Calculated properties

r2SCAN predicts that an O vacancy with added 2 H near the interface of amorphous SiO2 on amorphous InGaZnO4 (model 2) (6.6 Å into the amorphous InGaZnO4 from interface 1) (remark: one site in one model; a nearby site is lower; a lower state of another sort isn't counted; a lower structure may be missing; the passivant doesn't stay bonded at the defect; binding against interstitial H probably comes from the glass's unlike sites, not an attraction; includes a wider rearrangement of the stack; an unsure charge correction; not checked against measurements) has an interstitial-H binding energy (positive if bound) relative to 2 separate H_i 5.0 Å into amorphous InGaZnO₄, Fermi energy at the a-InGaZnO₄ gap center of 3.15 eV.